Calculated properties

| Compound | Space group | System | Method | Remark | Result |
|---|---|---|---|---|---|
| near-interface oxygen vacancy in a-Al$_2$O$_3$/a-InGaZnO$_4$ | - | 0.2 Å deep in the a-InGaZnO$_4$ layer measured from interface 1, bonded to 1 Al, 1 Ga and 1 Zn | HSE06 | one site in one model; shallow levels aren't counted; a lower structure may be missing | charge state stable throughout the band gap of amorphous InGaZnO$_4$ 2 e |
| SiCl(CH$_3$)$_3$ adsorbate on Co(0001) | - | - | optB88-vdW//rev-vdW-DF2 | the same calculation in rev-vdW-DF2 missed its lab check on binding energies | ΔG of adsorption at 200 °C and a pressure of 10 Pa, harmonic adsorbate model 0.53 eV; ΔG of adsorption at 300 °C and a pressure of 10 Pa, harmonic adsorbate model 0.76 eV; ΔG of adsorption at 400 °C and a pressure of 10 Pa, harmonic adsorbate model 1.00 eV |
| amorphous oxide with a metal composition of In:Ga:Zn = 2:1:1 | - | O atom (bonded to 2 In and 1 Ga at 1.86 to 2.26 Å), non-defective cell, melt-quench realization 7 | HSE06 on r2SCAN geometries | such values missed their lab check; a learned potential made the glass | nuclear quadrupole coupling constant C_Q of ¹⁷O 5.58 MHz |
| α-cristobalite SiO$_2$(101) surface with 4.9 single silanol groups per nm² | - | N atom (in C6H19AlHfN3O2; bonded to 2 C and Hf; one of 3 alike) of the adsorbed product of the step Al-O-H* + Hf(NMe2)4 → Al-O-Hf(NMe2)3* + HNMe2 (earlier: AlMe3 monomer binds at O-H and loses Me as CH4, then H2O replaces the grafted group's Me with OH, releasing CH4 (twice)), coverage = 0.61/nm2 | HSE06 ΔSCF on r2SCAN+rVV10 geometries | its lab check passed, but had no case like this; the product may have lower forms | E$_B$(N 1s) (adsorbate-free surface E$_{vac}$ = 0, calibrated to one experimental line) 403.37 eV |
| clean (0001) surface of β-Si$_3$N$_4$ | - | N atom (bonded to 3 H, and to Si of the surface; donating 2 H bonds to N) of intact adsorbed NH3, coverage = 0.67/nm2 | r2SCAN on r2SCAN+rVV10 geometries | the surface is metastable, as it has a lower form | ground-state Bader charge of N -1.55 e; Bader charge of N with the core hole (hole charge included) -1.44 e; increase in the adsorbate's Bader electron population with the core hole (an overestimate of the charge transfer) 0.28 |
| polar orthorhombic (Pca21) Hf0.5Zr0.5O2 | - | (001) film at -2% biaxial strain, one quasi-random Hf16Zr16O64 cell, uniform polarization reversal with the polar and spacer layers swapping roles | r2SCAN+rVV10 | not checked against measurements | switching barrier E$_b$ 66.2 meV per formula unit; spontaneous polarisation along c, taken as half the switched charge 60.5 μC cm⁻² |
| hydroxylated m-HfO$_2$(001) at a bridging OH coverage of 7.6 nm⁻² | - | C atom (in C3H9Si; bonded to 3 H and Si; one of 3 alike) of the adsorbed product of the step O-H* + SiMe3(NMe2) → O-SiMe3* + HNMe2, coverage = 0.95/nm2 | r2SCAN ΔSCF on r2SCAN+rVV10 geometries | not checked against measurements; the product may have lower forms | shift in carbon 1s binding energy from its value for C bonded to 3 H and one Si in N,N-dimethyltrimethylsilylamine vapour -0.72 eV; initial-state term of the carbon 1s core-level shift (CLS), taking carbon bonded to 3 H and Si in an isolated (CH₃)₃SiN(CH₃)₂ molecule as zero 0.25 eV; final-state term of ΔE$_B$(C 1s) relative to C bonded to 3 H and Si in gaseous (CH3)3SiN(CH3)2 -0.97 eV |
| amorphous oxide with a metal composition of In:Ga:Zn = 1:3:2 | - | O atom (bonded to 1 In, 1 Ga and 1 Zn; 3.14 Å from the defect) at an O vacancy (charge 0; the missing O was bonded to 1 In, 1 Ga and 1 Zn; nearest metals Ga at 1.4 Å, Zn at 1.6 Å, In at 2.4 Å, Ga at 3.1 Å and In at 3.4 Å) | r2SCAN | not checked against measurements; a learned potential made the glass; with the core hole its sign may differ | ΔE$_B$(O 1s, initial state) with respect to the pristine-film O average -0.15 eV; initial-state ΔBE(O 1s) vs. the same atom without the defect 0.35 eV |
| beta-Ga2O3 | C2/m | Al on Ga's site next to interstitial O, charge -1, spin 1/2, on the Ga site with 6 O at a mean 2.00 Å, about C1 symmetry, nucleus: O with 2 Ga at 1.99 to 2.00 Å and 2 O at 2.12 to 2.13 Å, part of the defect and with the most spin | HSE06 | this charge is never the stable one | ¹⁷O principal hyperfine coupling constant (smallest in magnitude) 71.9 MHz; intermediate-magnitude principal value of the ¹⁷O hyperfine tensor 72.8 MHz; principal component of A(¹⁷O) with the largest absolute value -276 MHz; core-polarisation term of the isotropic ¹⁷O HFCC 101 MHz |
| Al$_{0.67}$Sc$_{0.33}$N in the zinc blende structure with beryllium occupying 18.8% of the cation sites and compensating vacancies at 6.25% of the nitrogen sites | - | zero stress, one Al$_{23}$Sc$_{16}$Be$_9$N$_{45}$ special quasirandom structure (SQS) | r2SCAN+rVV10 | - | ECN of N 3.4; mean bond length of nitrogen atoms 1.872 Å |
| [Fe(CN)$_4$(H$_2$O)$_2$]⁻ in aqueous solution | - | octahedral, doublet, ligand bound by 4 C; ligand, in any protonation state: cyanide | ωB97M-V/SMD//B3LYP-D4 with no outer waters | - | Fe partial atomic charge (IAO) 1.09 e; average IAO charge per CN ligand -0.61 e; average IAO charge per water ligand 0.18 e; charge of the most positive hydrogen atom in the intrinsic atomic orbital basis 0.444 e; unpaired spin population on the Fe atom 1.09 |
| IGZO | No. 10 | H-vacancy pair (H$_{\mathrm{i}}$–V$_{\mathrm{Zn}}$), Ga and Zn ordered in rows, charge 0, spin 1/2, about C1 symmetry, nucleus: In with 6 O at 2.14 to 2.24 Å, 3.08 Å from the atom with the most spin | HSE06 | this charge is never the stable one | quadrupolar coupling constant C$_Q$ of ¹¹⁵In 184 MHz; quadrupole asymmetry parameter 0.69; Voronoi spin population of the atom -0.002 electrons; atomic s spin population ρ$_s$ (PAW sphere) -0.001 electrons; atomic p spin population ρ$_p$ (PAW sphere) -0.002 electrons |